| formula | system | method | remark | result |
|---|---|---|---|---|
| non-crystalline HfO2 with 6.7 surface OH groups per square nanometer | reaction [C6H6N]* + HfI4 → I* + [C6H6N]HfI3 at a full inhibitor layer of aniline (bound by aniline + OH* → C6H6N* + H2O; 4.2 per nm²), less one molecule per cell,, cell footprint 1.19 nm², gas pressure set to 10 Pa | transition-state theory on HSE06-D3(BJ)//r2SCAN+rVV10 | not checked against measurements; from a constrained structure, not a true saddle; one patch of a glass that a learned potential made; the constraint may raise the top; with estimated vibrations | Arrhenius activation energy for reaction from the adsorbed state (250 °C) 0.79 eV; base-10 logarithm of the unimolecular rate constant from the adsorbed state in s⁻¹ at 250 °C 4.6; log10 of the reactive sticking coefficient at 250 °C -3.7 |
| gaseous GeHMe2Cl | name: chlorodimethylgermane | ωB97M-V//ωB97X-D3(BJ) | not checked against measurements; the ion is at best metastable | E(neutral) − E(anion) at the anion's equilibrium geometry 2.12 eV |
| β-Si3N4(0001) surface with 6.0 NH2 and 6.0 NH groups per nm² | Al atom (in C4H10AlO; bonded to O and C, and to 3 N of the surface) of the adsorbed product of the step N-H* + AlMe2(OiPr) → N-AlMe(OiPr)* + CH4, surface coverage 0.67 nm⁻² | HSE06 ΔSCF on r2SCAN+rVV10 geometries | its lab check passed, but had no case like this; its calibration, in a metal, may not carry over; the product may have lower forms | Al 2p3/2 BE (vs. E_vac of the adsorbate-free surface, one-point calibration to experiment) 77.19 eV |
| H + Ni system (two neutral atoms in free space) | lowest-energy spin-unrestricted solution found | scalar-relativistic r2SCAN | - | ⟨S²⟩(R = 1.2 Å) 0.77 |
| SiHCl_ad → SiCl_ad + H_ad on δ-Ni2Si (100) (Ni-terminated, axes b < a < c) | - | r2SCAN+rVV10//rev-vdW-DF2 | the same calculation in rev-vdW-DF2 missed its lab check; the top lies below the separated reactants or products | energy barrier for the surface reaction from the adsorbed initial state 0.29 eV |
| sapphire (alumina) | carbon dopant on an aluminum site complexed with a germanium dopant on an aluminum site, charge +2, C3 symmetry, local vibrational mode: the highest of 2, 2-fold degenerate | r²SCAN | - | fraction of the mode's kinetic energy localized on the defect's C atom 0.75; fraction of the mode's kinetic energy on an O atom 1.30 Å from the defect's C (largest fraction among 3 such atoms) 0.07; KE(O)/KE(mode) for O at 1.30 Å from defect C (2nd highest ratio of 3 such atoms) 0.07; mode kinetic energy fraction on O at 1.30 Å from the defect C atom (3rd highest value among 3 such neighbors) 0.07 |
| amorphous In-Ga oxide (In:Ga = 3:1) | O vacancy (charge +1; the missing O was bonded to 1 In and 2 Ga; nearest metals Ga at 1.7 Å, Ga at 2.2 Å, In at 2.2 Å, In at 3.2 Å and Ga at 3.2 Å) | r²SCAN | not checked against measurements; a learned potential made the glass; this form is never the stable one in HSE06 | rms EPR linewidth ΔB_rms (whole pattern, In, Ga and H hyperfine structure) 73.6 mT; standard deviation of the full EPR spectrum due to In, Ga and H hyperfine splittings excluding the largest-contributing nucleus 35.9 mT; participation ratio (PR) of the spin density as a fraction of a roughly 180-atom cell 0.045 |
| substitutional Co impurity at a lattice site 2.2 Å beneath the (111) surface of Ir | - | rev-vdW-DF2 | its moment differs between functionals, so its structure may too | change in the slab's magnetic moment 2.1 μB |
| gas-phase reaction Mg(NiPr2)2 → Mg(NiPr2) + NiPr2 | - | PBE0-D3(BJ) | - | Mg-L bond length in the reactant (L = leaving ligand, bound through N) 1.913 Å; overall Wiberg-Mayer bond order between the leaving ligand and the rest of the complex 0.39; relaxed force constant of the bond that breaks 247 N/m; sum of Bader atomic charges over the leaving ligand in the reactant -0.84 e; electronic bond dissociation energy without fragment relaxation 307 kJ mol⁻¹ |
| O-deficient, In-doped monoclinic HfO2 (P21/c), 6.25% of cation sites holding In and 1.56% of O sites empty for charge neutrality | Hf30In2O63 SQS supercell, one configuration, matched to the polar phase's (111) plane at +2% biaxial strain, own lowest-energy orientation | HSE06 on r2SCAN+rVV10 geometries | not checked against measurements | calculated band-gap energy (counting any defect levels) 4.83 eV |
| Cl substituting for O in amorphous Al2O3 sandwiched between Mo(110) electrodes | mixed Al/Mo site (1 Al, 3 Mo), 1.8 Å from the electrode's outermost plane at interface 1, 8.9×10¹³ cm⁻² | r²SCAN | one site in one model; includes another atom's leaving its site; includes a wider rearrangement of the stack; not checked against measurements | E_f at the electrode's EF (Cl2 and O2 molecule references) 3.28 eV |
| polar orthorhombic (Pca21) Hf0.5Zr0.5O2 with Ga on 6.25% of the cation sites and compensating vacancies on 1.56% of the O sites | clamped to the polar phase's (001) plane at +2% biaxial strain, in its own lowest orientation, one quasi-random Hf15Zr15Ga2O63 cell | r2SCAN+rVV10 | not checked against measurements | short lattice constant of the pseudocubic cell 4.971 Å; bpc (apc ≤ bpc ≤ cpc) 5.127 Å; pseudocubic long-axis length 5.348 Å |